## tantalum mercury sulfide (TaHgS2) (R-3m, no. 166), (11-20) facet, slab thickness = 6.6 Å
PET-MAD-S 1.6 (machine-learned potential) results
surface energy per unit area: 0.52 J m⁻²